Calculated properties

* InAl3P4 in Amm2, ε_biax = +2% in the (100) plane: GW (G0W0 from LDA) theoretical energy band gap 1.9 eV
* NbZrN2 in P-6m2, using the HfZrN2 cell parameters: HSE06 theoretical energy band gap 0.0 eV
* Ti4GeC2Se in P-6m2, using the Ti4SnC2Se cell parameters: r2SCAN theoretical energy band gap 0.0 eV
* CF5NS2 in P-1, under 1.5 GPa: sX-LDA theoretical energy band gap 4.3 eV
* WMo3Se3Te5 in P3m1: LDA theoretical energy band gap 0.2 eV
* Mg4ZnSe5 in R-3m: r2SCAN+D4 theoretical energy band gap 1.5 eV
* Y3Sc3Zn2N2 in R-3m: HSE06 theoretical energy band gap 0.0 eV
* Zr2Te in Cmcm, ε_biax = +3% in the (010) plane: HSEsol+SOC theoretical energy band gap 0.0 eV
* UReB3 in P63/mmc, ε_biax = +1.2% in the (0001) plane: r2SCAN theoretical energy band gap 0.0 eV
* La2FeIr4Ga3 in P-4m2: HSE06 (remark: not the ground state) theoretical energy band gap 0.0 eV
* Ag3Rh3Ir6Al4 in Cm: HSE06 theoretical energy band gap 0.0 eV
* YCoMn in Pmma: OFR2 theoretical energy band gap 0.0 eV
* Cd2Hg4S3Se3 in P3m1, ε_biax = +1.2% in the (0001) plane: r2SCAN0 theoretical energy band gap 1.2 eV
* BaSrMg2In6 in C222: AM05 theoretical energy band gap 0.0 eV
* CaS2C2O6F6 in R-3, ε_biax = +2.4% in the (0001) plane: evGW@r2SCAN theoretical energy band gap 11.2 eV
* Nb4W2CoNi in R-3m, ε_biax = +2% in the (0001) plane: r2SCAN+rVV10 theoretical energy band gap 0.0 eV
* In3GaTeSe2S in P2/m, +0.75% shear strain between [100] and [010]: HSE06+D3 theoretical energy band gap 1.2 eV
* Cd5Hg2STe6 in Cm, ε_biax = +2.4% in the (001) plane: r2SCAN theoretical energy band gap 0.5 eV
* Co2NiAl in P4/mmm: PBEsol theoretical energy band gap 0.0 eV
* CsAlTe2 in Immm, under 8 GPa: M06-HF theoretical energy band gap 6.5 eV
* Ta2Nb3 in I4/mmm: HSE06 theoretical energy band gap 0.0 eV
* K2SI3Br3 in Fmm2: mTASK theoretical energy band gap 1.4 eV
* Ti6CoGa2 in P-62m: HSE06 theoretical energy band gap 0.0 eV
* Ba3Zn2Sn4 in C2/m, ε_biax = +1% in the (001) plane: HSE06 theoretical energy band gap 0.0 eV